Simulation summary

TaRhBa2O6 [P6_3/mmc, no. 194], at 300 kelvin by r2SCAN => lattice thermal conductivity 4.8 W/(m K), isotopically pure lattice thermal conductivity 4.9 W/(m K), lattice thermal conductivity in 100 nm grains 3.4 W/(m K), lattice thermal diffusivity 2.0 mm²/s, isochoric heat capacity 2.41 MJ/(m³ K), heat capacity weighted anharmonic linewidth percent of frequency 1.3
Sr6HoScB6O18 [R-3, no. 148], at 600 kelvin by r2SCAN => lattice thermal conductivity 1.1 W/(m K), isotopically pure lattice thermal conductivity 1.1 W/(m K), lattice thermal conductivity in 100 nm grains 1.0 W/(m K), lattice thermal diffusivity 0.38 mm²/s, isochoric heat capacity 2.87 MJ/(m³ K), heat capacity weighted anharmonic linewidth percent of frequency 7.1